* Sn2S3Se (space group Cm, no. 8), Cm order with 33% unlike pairs: PBE+D3(BJ) lattice constant a 24.39 Å, b-axis lattice constant 3.712 Å, c-axis lattice parameter 6.418 Å, mass per unit volume 4.886 g/cm3, avg. NN distance r_NN 2.606 Å, lattice angle β of the conventional cell 105.2 degrees
* Lu6Co2Sn (space group Immm, no. 71): DFT (PBE) cell volume per atom 23.4 Å³/atom
* In5Sb3As2 (space group I-4m2, no. 119), -2.25% biaxial strain in the (001) plane, other dimensions held: DFT (PBE) mean biaxial stress (tension positive) -2.295 GPa
* Nb2WMo (space group Pmm2, no. 25), at 12 GPa: PET-MAD-S 1.6 (machine-learned potential) cell volume per atom 15.8 Å³/atom
* Sn2SeTe (space group Pmn21, no. 31), on the lattice of Ge2SeTe: r2SCAN+rVV10 density of states within about 0.2 eV of the Fermi energy 0.060 states/eV per atom
* CdTaO3 (space group Pm-3m, no. 221), on the lattice of HgTaO3: SCAN density of states within about 0.2 eV of the Fermi energy 0.383 states/eV per atom
* Ga3AlN2P2 (space group Cm), +2.25% shear strain between [010] and [100]: DFT (PBEsol) avg. NN distance r_NN 2.046 Å, min. N–1NN distance 1.877 Å, distance from N to its farthest first-shell neighbor 2.109 Å
* W4S5Se3 (space group Pm, no. 6), -1% biaxial strain in the (001) plane: HSE06@PBE calculated bandgap 1.32 eV
* BaLa3As3S (space group P-6m2, no. 187): MACE-MPA-0 (machine-learned potential) (remark: doubtful: the cell is unstable against strain in DFT) C11 63.18 GPa, C12 66.65 GPa, C13 17.27 GPa, C33 90.20 GPa, C44 18.85 GPa
* CdPbSTe (space group R3m, no. 160): HSE06 hybrid DFT calculated bandgap 1.45 eV
* TaNb2Se6 (space group C2/m, no. 12): DFT (PBEsol) (remark: doubtful: it includes the strain energy of another functional's geometry) enthalpy of formation -0.84 eV/atom
* SiSSe (space group P3m1, no. 156): DFT-LDA C13 11.22 GPa, C33 33.19 GPa, C44 11.35 GPa, Poisson's ratio ν_H in the Hill approximation 0.220
* ZrNbSi2 (space group Pmmm): PET-OMAD-S (machine-learned potential) modulus of rigidity (Hill average) 51.79 GPa, aggregate Young's modulus Y (VRH) 139.3 GPa, Poisson's ratio ν_H in the Hill approximation 0.345, polycrystalline longitudinal elastic wave velocity v_l 6.004 km/s, polycrystalline transverse sound velocity 2.923 km/s, Debye characteristic temperature from elastic data 384.4 K
* HfSiO4 (space group P-6m2, no. 187), -4.5% biaxial strain in the (0001) plane: DFT (PBEsol) effective mass of electrons 0.69 m_e
* Co5PdGe2Si (space group Amm2, no. 38): DFT (PBE) cell volume per atom 12.6 Å³/atom
* α-quartz SiO2 (space group P3221, no. 154), +3% uniaxial strain along [0001]: PET-MAD-S 1.6 (machine-learned potential) strain energy 3.553 meV per atom, uniaxial stress (tension positive) 3.010 GPa
* CdZnS2 (space group P3m1, no. 156), +1.2% biaxial strain in the (0001) plane: DFT (PBE) ε_zz (z normal to the (0001) plane) -0.819 %
* antifluorite Li2Te (space group Fm-3m, no. 225): DFT (PBE) frequency of the lowest Γ-point optical mode (negative values denote imaginary frequencies) 244.5 1/cm, relative permittivity ε_r (electronic contribution, averaged over directions) 5.023, static refractive index n(0) averaged over directions 2.241, birefringence Δn (n_e − n_o) 0.000
* CoAg (space group P3m1, no. 156), no spin: DFT (PBEsol) lattice constant a 2.669 Å, c-axis lattice parameter 8.680 Å, mass per unit volume 10.35 g/cm3, avg. NN distance r_NN 2.491 Å
* Rb8SnGeS8 (space group F-43m, no. 216), +1.5% uniaxial strain along [001]: HSE06@PBE calculated bandgap 3.13 eV
* Cr4ZnSiC2 (space group P-6m2, no. 187), +1.6% biaxial strain in the (0001) plane, other dimensions held: DFT (PBEsol) avg. NN distance r_NN 2.113 Å, min. C–1NN distance 1.934 Å, distance from C to its farthest first-shell neighbor 1.988 Å
* Sn2GeSiSe8 (space group Pmmm, no. 47): DFT (PBE) enthalpy of formation -0.03 eV/atom
* cristobalite-like BAsO4, +3% uniaxial strain along [110], other dimensions held: PBE0@PBE calculated direct band gap 7.430 eV
* ZrV6Ge4Si2 (space group P6/mmm, no. 191): DFT (PBE) magnetic moment per atom 0.00 μB/atom